Calculated properties

[rev-vdW-DF2] surface-bound atomic hydrogen on tungsten (100), H at 1.2 at./nm², strongest binding site: maximum displacement of the host atoms = 0.43 Å, strain energy in the host matrix = 0.07 eV